Formula, Space group, Case, Theory, Remark, log10 of the equilibrium concentration of dissolved Cl in atoms per host atom at 100 °C, log10 of the equilibrium concentration of dissolved Cl in atoms per host atom at 400 °C, log10 of the equilibrium concentration of dissolved Cl in atoms per host atom at 800 °C
tetragonal Mo1 Si2, "I4/mmm, #139", "chlorine at an interstitial site, p(HCl) = p(H2) = 1 bar, assuming no compound formation", DFT-r2SCAN, not checked against measurements, -129.8, -74.0, -48.0
orthorhombic Si2 Zr1, "Cmcm, #63", "chlorine at an interstitial site, Cl pushes one Si aside and takes its lattice position, HCl/H2 atmosphere at 1 bar of each gas, barring compound formation", DFT-r2SCAN, not checked against measurements, -69.6, -40.7, -27.1
TiC, Fm-3m, "interstitial Cl, Cl takes a site of C and pushes that atom out, under 1 bar of Cl2, if no compound forms", DFT-r2SCAN, "not checked against measurements; the lowest interstitial has a host atom off its site, which may take a high barrier to reach", -54.1, -31.6, -21.1
hexagonal Ti, "P63/mmc, #194", "Cl trapped at a vacancy, vacancies in thermal equilibrium, HCl and H2 partial pressures of 1 bar each, neglecting compound formation", RPBE on rescaled r2SCAN geometries, not checked against measurements, -29.1, -18.0, -12.8
hexagonal Hf, "P63/mmc, #194", "chlorine at an interstitial site, 1 bar Cl2 atmosphere, in the absence of compound formation", RPBE on rescaled r2SCAN geometries, not checked against measurements, -4.7, -4.8, -4.8